interface of Si₁₋ₓGeₓ (x = 0.65625) with Ge (substrate: Si(110)) / HSE06 with spin–orbit coupling / CBO (second layer relative to the first layer) 0.0133 eV / VBO (first layer relative to the second layer) -0.381 eV / calculated energy gap of the first layer 0.541 eV / calculated energy gap of the second layer 0.173 eV
interface of InₓGa₁₋ₓN (x = 0.125) with AlₓGa₁₋ₓN (x = 0.4375) (substrate: GaN(101̄0)) / HSE06 with spin–orbit coupling / CBO (second layer relative to the first layer) 0.727 eV / calculated energy gap of the first layer 2.77 eV / calculated energy gap of the second layer 3.91 eV
interface of GaAs₁₋ₓPₓ (x = 0.875) with Al₀.₈₁₂₅Ga₀.₁₈₇₅As₀.₈₇₅P₀.₁₂₅ (substrate: GaAs(001)) / HSE06 with spin–orbit coupling / CBO (second layer relative to the first layer) 0.0758 eV / VBO (first layer relative to the second layer) 0.277 eV / calculated energy gap of the first layer 1.61 eV / calculated energy gap of the second layer 1.97 eV
interface of ZnₓCd₁₋ₓSe (x = 0.0625) with Cd₀.₅Mg₀.₅Se₀.₅Te₀.₅ (substrate: Zn₀.₁₂₅Cd₀.₈₇₅Se(001)) / HSE06 with spin–orbit coupling / CBO (second layer relative to the first layer) 0.795 eV / VBO (first layer relative to the second layer) -0.332 eV / calculated energy gap of the first layer 1.41 eV / calculated energy gap of the second layer 1.87 eV
interface of InₓGa₁₋ₓN (x = 0.25) with In₀.₂₅Al₀.₁₂₅Ga₀.₆₂₅N (substrate: ZnO(101̄0)) / HSE06 with spin–orbit coupling / CBO (second layer relative to the first layer) 0.113 eV / calculated energy gap of the first layer 2.42 eV / calculated energy gap of the second layer 2.53 eV
interface of ZnₓCd₁₋ₓSe (x = 0.125) with Cd₀.₃₇₅Mg₀.₆₂₅S₀.₃₁₂₅Se₀.₆₈₇₅ (substrate: Zn₀.₂₅Cd₀.₇₅Se(001)) / HSE06 with spin–orbit coupling / CBO (second layer relative to the first layer) 0.666 eV / VBO (first layer relative to the second layer) 0.594 eV / calculated energy gap of the first layer 1.44 eV / calculated energy gap of the second layer 2.70 eV
interface of AlAs₀.₃₇₅P₀.₃₇₅Sb₀.₂₅ with AlAs₁₋ₓPₓ (x = 0.375) (substrate: GaAs(001)) / HSE06 with spin–orbit coupling / CBO (second layer relative to the first layer) -0.0521 eV / VBO (first layer relative to the second layer) 0.506 eV / calculated energy gap of the first layer 1.48 eV / calculated energy gap of the second layer 1.93 eV
interface of LaGaₓSc₁₋ₓO₃ (x = 0.75) with AgTaO₃ (substrate: SrHf₀.₅Ge₀.₅O₃(001)) / a dielectric-dependent hybrid with spin–orbit coupling (remark: this method failed a lab check: barrier for electrons) / CBO (second layer relative to the first layer) -2.50 eV